DFT results

CaNiIn4 (space group Cmcm) by RPBE + Boltzmann transport (remark: the same calculation in r2SCAN missed its lab check) → electron mean free path at 295 K, as ρλ over the phonon-limited resistivity (along a) 10.6 nm, electron mean free path at 295 K, as ρλ over the phonon-limited resistivity (along b) 8.96 nm, electron mean free path at 295 K, as ρλ over the phonon-limited resistivity (along c) 9.28 nm, current-weighted electron mean free path at 295 K (along a) 11.2 nm, current-weighted electron mean free path at 295 K (along b) 9.60 nm, current-weighted electron mean free path at 295 K (along c) 10.2 nm
CaAu2 (space group Imma) by PBEsol + Boltzmann transport (remark: the same calculation in r2SCAN missed its lab check) → electron mean free path at 295 K, as ρλ over the phonon-limited resistivity (along a) 14.6 nm, electron mean free path at 295 K, as ρλ over the phonon-limited resistivity (along b) 13.7 nm, electron mean free path at 295 K, as ρλ over the phonon-limited resistivity (along c) 13.9 nm, current-weighted electron mean free path at 295 K (along a) 15.4 nm, current-weighted electron mean free path at 295 K (along b) 14.6 nm, current-weighted electron mean free path at 295 K (along c) 14.2 nm
α-tungsten monoboride (space group I4_1/amd) by PBEsol + Boltzmann transport (remark: the same calculation in r2SCAN missed its lab check) → electron mean free path at 295 K, as ρλ over the phonon-limited resistivity (along a) 6.71 nm, electron mean free path at 295 K, as ρλ over the phonon-limited resistivity (along c) 7.45 nm, current-weighted electron mean free path at 295 K (along a) 7.34 nm, current-weighted electron mean free path at 295 K (along c) 7.86 nm